DFT results

the reaction SiHOH* → OH* + SiH* on Ru(10-15) by harmonic transition-state theory on rev-vdW-DF2 (remark: this method missed its lab check on barriers; the barrier may be far too high, as the path may not begin at the reactant's lowest pose) => log10 of the forward rate constant in s⁻¹ (200 °C) 4.4, log10 of the forward rate constant in s⁻¹ (300 °C) 5.8, log10 of the forward rate constant in s⁻¹ (400 °C) 6.7, log10 of the backward rate constant in s⁻¹ (300 °C, per site at unit coverages) -0.3
reaction SiH2Br* → SiH2* + Br* on Si-terminated ZrSi2(021) (axes c < a < b) by harmonic transition-state theory on r2SCAN+rVV10//rev-vdW-DF2 (remark: the same calculation in rev-vdW-DF2 missed its lab check on barriers) => log10 of the forward rate constant in s⁻¹ (200 °C) 8.3, log10 of the forward rate constant in s⁻¹ (300 °C) 9.1, log10 of the forward rate constant in s⁻¹ (400 °C) 9.6, log10 of the backward rate constant in s⁻¹ (300 °C, per site at unit coverages) 2.1
reaction MoCp(CO)2* → Mo(CO)2* + (Cp)* on Mo(321) by harmonic transition-state theory on r2SCAN+rVV10//rev-vdW-DF2 (remark: the same calculation in rev-vdW-DF2 missed its lab check on barriers; the saddle has no imaginary mode on a rigid slab; the barrier may be too low, as DFT didn't follow the whole path; the saddle is mainly another motion than the bond's breaking) => log10 of the forward rate constant in s⁻¹ (200 °C) 10.6, log10 of the forward rate constant in s⁻¹ (300 °C) 11.1, log10 of the forward rate constant in s⁻¹ (400 °C) 11.4, log10 of the backward rate constant in s⁻¹ (300 °C, per site at unit coverages) 5.1
reaction Ni(Cp)* + O* → Ni* + cyclo[CH(O)CHCHCHCH]* on Ni(111) by harmonic transition-state theory on r2SCAN+rVV10//rev-vdW-DF2 (remark: the same calculation in rev-vdW-DF2 missed its lab check on barriers; the path may rise further; only an estimate, as no saddle converged) => log10 of the forward rate constant in s⁻¹ (200 °C, per site at unit coverages) -3.3, log10 of the forward rate constant in s⁻¹ (300 °C, per site at unit coverages) -0.8, log10 of the forward rate constant in s⁻¹ (400 °C, per site at unit coverages) 1.0, log10 of the backward rate constant in s⁻¹ (300 °C, per site at unit coverages) 11.0
C6H6* → cyclo[CCHCHCHCHCH]* + H* on the Ir(211) surface by harmonic transition-state theory on optB88-vdW//rev-vdW-DF2 (remark: the same calculation in rev-vdW-DF2 missed its lab check on barriers) => log10 of the forward rate constant in s⁻¹ (200 °C) 0.6, log10 of the forward rate constant in s⁻¹ (300 °C) 2.8, log10 of the forward rate constant in s⁻¹ (400 °C) 4.4, log10 of the backward rate constant in s⁻¹ (300 °C, per site at unit coverages) 3.8, log10 of the reaction probability per collision from the gas (300 °C) 0.0
dissociation of SiBr2N(CH3)2* into SiBrN(CH3)2* and Br* on Si-terminated hexagonal MoSi2(10-11) by harmonic transition-state theory on rev-vdW-DF2 (remark: this method missed its lab check on barriers) => log10 of the forward rate constant in s⁻¹ (200 °C) 11.3, log10 of the forward rate constant in s⁻¹ (300 °C) 11.6, log10 of the forward rate constant in s⁻¹ (400 °C) 11.8
*CH2C(O)CHCHCHCH → *CH2C(O)CHCCHCH + *H over Rh(111) by harmonic transition-state theory on optB88-vdW//rev-vdW-DF2 (remark: the same calculation in rev-vdW-DF2 missed its lab check on barriers) => log10 of the forward rate constant in s⁻¹ (200 °C) 8.3, log10 of the forward rate constant in s⁻¹ (300 °C) 9.2, log10 of the forward rate constant in s⁻¹ (400 °C) 9.8, log10 of the backward rate constant in s⁻¹ (300 °C, per site at unit coverages) 8.2
cleavage of adsorbed C2H4 into 2 surface-bound CH2 fragments on the silicon-terminated (011) surface of IrSi (unit cell with b < a < c) by harmonic transition-state theory on rev-vdW-DF2 (remark: this method missed its lab check on barriers) => log10 of the forward rate constant in s⁻¹ (200 °C) -2.7, log10 of the forward rate constant in s⁻¹ (300 °C) 0.0, log10 of the forward rate constant in s⁻¹ (400 °C) 2.0, log10 of the backward rate constant in s⁻¹ (300 °C, per site at unit coverages) 2.0, log10 of the reaction probability per collision from the gas (300 °C) -7.3